Computed values

reactant complex of the gas-phase ligand exchange Ru(CH2CHCH2)2(cod) + Al(CH3)3 → Ru(CH2CHCH2)(CH3)(cod) + Al(CH2CHCH2)(CH3)2, singlet; cod: 1,5-cyclooctadiene / ωB97X-D3(BJ) / entropy at 298 K and 1 bar relative to the separated reactants -169.7 J/(mol K) / total Hirshfeld charge on the first reactant's atoms 0.20 e
product complex for the gas-phase protonolysis reaction RuCl2(CO)3 + HI → RuClI(CO)3 + HCl, singlet / ωB97X-D3(BJ) / entropy at 298 K and 1 bar relative to the separated reactants -145.1 J/(mol K) / Cl-H distance (additional bond between the two reactants) 2.04 Å / Cl-H Mayer bond order (additional bond between the two reactants) 0.15 / total Hirshfeld charge on the first reactant's atoms 0.14 e
intermediate in the gas-phase exchange of ligands between TaH(CH3O)4 and BH3 to give TaH2(CH3O)3 and BH2OCH3, singlet, with both the old and the new bonds / ωB97X-D3(BJ) / entropy at 298 K and 1 bar relative to the separated reactants -166.1 J/(mol K) / Ta-B distance (additional bond between the two reactants) 2.62 Å / Ta-B Mayer bond order (additional bond between the two reactants) 0.20 / total Hirshfeld charge on the first reactant's atoms 0.25 e
the product complex of the gas-phase ligand exchange Cu(dmap)2 + AlCl3 → Cu(dmap)Cl + Al(dmap)Cl2, doublet; dmap: 1-dimethylamino-2-propoxide / ωB97X-D3(BJ) / entropy at 298 K and 1 bar relative to the separated reactants -196.6 J/(mol K) / O-Al distance (additional bond between the two reactants) 1.86 Å / O-Al Mayer bond order (additional bond between the two reactants) 0.61 / total Hirshfeld charge on the first reactant's atoms 0.60 e / net spin population on the first reactant's atoms 0.91
an intermediate of the gas-phase ligand exchange Ru(acac)2(CO)2 + AlH3 → RuH(acac)(CO)2 + AlH2(acac), singlet, with both the old and the new bonds; acac: acetylacetonate / ωB97X-D3(BJ) / entropy at 298 K and 1 bar relative to the separated reactants -145.9 J/(mol K) / Ru-Al distance (additional bond between the two reactants) 2.83 Å / Ru-Al Mayer bond order (additional bond between the two reactants) 0.29 / total Hirshfeld charge on the first reactant's atoms 0.12 e
entrance-channel complex of the protolysis RhCl3(g) + (CH3)3CNH2(g) → Rh((CH3)3CNH)Cl2(g) + HCl(g), singlet / ωB97X-D3(BJ) (remark: a ground state's spin is unsure) / entropy at 298 K and 1 bar relative to the separated reactants -182.0 J/(mol K)
intermediate in the gas-phase exchange of ligands between Ga(C2H5)3 and In(CH3)3 to give Ga(C2H5)2(CH3) and In(C2H5)(CH3)2, singlet, with both the old and the new bonds, off the path / ωB97X-D3(BJ) / entropy at 298 K and 1 bar relative to the separated reactants -208.7 J/(mol K) / Ga-In distance (additional bond between the two reactants) 2.71 Å / Ga-In Mayer bond order (additional bond between the two reactants) 0.18 / total Hirshfeld charge on the first reactant's atoms -0.06 e
initial complex formed between Hf(CH3O)Cl3 and CH3OH in the gas phase before protolytic cleavage to Hf(CH3O)2Cl2 and HCl, singlet / ωB97X-D3(BJ) / entropy at 298 K and 1 bar relative to the separated reactants -151.4 J/(mol K) / total Hirshfeld charge on the first reactant's atoms -0.22 e
the reactant complex of the gas-phase reaction Mo(CO)5 + Si(OH)3(Si(OH)3) → Mo(Si(OH)3)2(CO)5, singlet; second reactant: a molecular model of an oxygen vacancy, which is an Si-Si bond; surface modeled: silica / ωB97X-D3(BJ) / entropy at 298 K and 1 bar relative to the separated reactants -182.2 J/(mol K) / Mo-O distance (additional bond between the two reactants) 2.32 Å / Mo-O Mayer bond order (additional bond between the two reactants) 0.18 / total Hirshfeld charge on the first reactant's atoms -0.13 e
intermediate in the gas-phase exchange of ligands between RhCl(CO)2 and SiF4 to give RhF(CO)2 and SiClF3, singlet, with both the old and the new bonds / ωB97X-D3(BJ) / entropy at 298 K and 1 bar relative to the separated reactants -168.6 J/(mol K) / total Hirshfeld charge on the first reactant's atoms 0.28 e
an intermediate of the gas-phase ligand exchange Rh(CH2CHCH2)3 + Zn(C2H5)2 → Rh(CH2CHCH2)2(C2H5) + Zn(CH2CHCH2)(C2H5), singlet, with both the old and the new bonds, off the path / ωB97X-D3(BJ) / entropy at 298 K and 1 bar relative to the separated reactants -204.7 J/(mol K) / Rh-Zn distance (additional bond between the two reactants) 2.53 Å / Rh-Zn Mayer bond order (additional bond between the two reactants) 0.19 / C-Zn distance (shorter additional bond between the two reactants) 2.60 Å / C-Zn Mayer bond order (shorter additional bond between the two reactants) 0.21 / C-Zn distance (longer additional bond between the two reactants) 2.61 Å
reactant complex of the gas-phase oxidative addition Ru(cod)(CO)2 + HCl → RuH(cod)Cl(CO)2, singlet; cod: 1,5-cyclooctadiene / ωB97X-D3(BJ) / entropy at 298 K and 1 bar relative to the separated reactants -133.3 J/(mol K) / total Hirshfeld charge on the first reactant's atoms 0.13 e
reactant complex of the gas-phase oxidative addition Ru(CH3)Cp(CO) + H2O → RuH(CH3)Cp(OH)(CO), singlet / ωB97X-D3(BJ) / entropy at 298 K and 1 bar relative to the separated reactants -146.7 J/(mol K) / total Hirshfeld charge on the first reactant's atoms -0.17 e
reactant complex of the gas-phase protolysis SiH(N(CH3)2)3 + HCOOH → SiH(N(CH3)2)2(OCHO) + HN(CH3)2, singlet / ωB97X-D3(BJ) / entropy at 298 K and 1 bar relative to the separated reactants -166.3 J/(mol K) / total Hirshfeld charge on the first reactant's atoms 0.10 e
the reactant complex of the gas-phase abstraction Ni(EtCp)2 + CH3 → Ni(cyclo[C(CHCH3)CHCHCHCH])(EtCp) + CH4, doublet / ωB97X-D3(BJ) / entropy at 298 K and 1 bar relative to the separated reactants -166.8 J/(mol K) / Ni-C distance (additional bond between the two reactants) 1.93 Å / Ni-C Mayer bond order (additional bond between the two reactants) 0.99 / total Hirshfeld charge on the first reactant's atoms 0.09 e / net spin population on the first reactant's atoms 1.07
an intermediate of the gas-phase ligand exchange PtH2(CH3)Cp + AlH3 → PtH3Cp + AlH2(CH3), singlet, with both the old and the new bonds / ωB97X-D3(BJ) / entropy at 298 K and 1 bar relative to the separated reactants -148.5 J/(mol K) / Pt-Al distance (additional bond between the two reactants) 2.49 Å / Pt-Al Mayer bond order (additional bond between the two reactants) 0.44 / H-Al distance (additional bond between the two reactants) 1.99 Å / H-Al Mayer bond order (additional bond between the two reactants) 0.15 / total Hirshfeld charge on the first reactant's atoms 0.09 e